Simulation summary

We ran r2SCAN + SOC on barium gadolinium niobate (Ba₂GdNbO₆) [Fm-3m, cubic] and found that its spin magnetisation is 0.53 T.
When Co3Si [Fm-3m] is calculated with r2SCAN + SOC, the spin magnetisation is 1.16 T.
When Mo3Mn3C [Fd-3m] is calculated with r2SCAN + SOC, the spin magnetisation is 0.37 T.
We ran r2SCAN + SOC on VCoNiZn [F-43m, cubic] and found that its spin magnetisation is 0.50 T.
When TaNi₄Pt [F-43m, cubic] is calculated with r2SCAN + SOC, the spin magnetisation is 0.15 T.
We ran r2SCAN + SOC on LiGaCr₄Se₈ [F-43m, cubic] and found that its spin magnetisation is 0.47 T.
We ran r2SCAN + SOC on Co₂FeSi [Fm-3m, cubic] and found that its spin magnetisation is 1.59 T. Experiment gives it a saturation magnetisation of 1.508 T (L21).
We ran r2SCAN + SOC on Fe₂AlSi [Fm-3m, cubic] and found that its spin magnetisation is 0.10 T.
We ran r2SCAN + SOC on CuNiCr4Se8 [F-43m] and found that its spin magnetisation is 0.40 T.
When TiCrMn [Imma, orthorhombic] is calculated with r2SCAN + SOC, the spin magnetisation is 0.25 T.
We ran r2SCAN + SOC on CaMnGe₃ [P6₃/mmc, hexagonal] and found that its spin magnetisation is 0.32 T.
We ran r2SCAN + SOC on Ti₂CoRh [Fm-3m, cubic] and found that its spin magnetisation is 0.35 T.
We ran r2SCAN + SOC on Co₂₄Ni₅ [I-43m, cubic] and found that its spin magnetisation is 1.75 T.
When Sr2MnTiO6 [Pm-3m] is calculated with r2SCAN + SOC, the spin magnetisation is 0.15 T.
When A15 elemental iron is calculated with r2SCAN + SOC, the spin magnetisation is 2.61 T. As measured, Fe (cubic) has a saturation magnetisation of 2.19 T (0 K).
We ran r2SCAN + SOC on YFeAl [Amm2, orthorhombic] and found that its spin magnetisation is 0.14 T. Experiment gives YFeAl (MgZn2 type, P63/mmc) a saturation moment per atom of 0.033 μB.